Calculated properties

Within r²SCAN, Cs2ZnI4 (cesium tetraiodozincate) (space group P2_1/m, monoclinic) (with the lattice vectors of Cs2CdI4) is found to have a computed band gap of 3.79 eV. Within PBEsol, Cu1 Nb2 (space group P6_3/mmc, hexagonal) (under an applied pressure of 5 GPa) is found to have a computed band gap of 0.00 eV. KAt (potassium astatide) (space group P6_3/mmc, hexagonal) was studied in WC, where its computed band gap equals 3.12 eV. Co1 S4 Ti2 (space group C2/m, monoclinic) was studied in MS-PBEl, where its computed band gap equals 0.00 eV. Ag1 In6 Sn1 (space group P4/mmm, tetragonal) was studied in HSE06, where its computed band gap equals 0.00 eV. TlPbI3 (space group Cmcm) was studied in LAK, where its computed band gap equals 2.66 eV. When it is measured, the band gap is 2.3 eV (indirect). LuCl3 (lutetium chloride) (space group P6_3/m, hexagonal) (with the lattice vectors of LuBr3) was studied in HSE06+D3, where its computed band gap equals 5.59 eV. Within HSE06, ordered Ta0.5Nb0.5Mo (space group Pmmm, orthorhombic) (biaxially strained by -3% in the (010) plane) is found to have a computed band gap of 0.00 eV.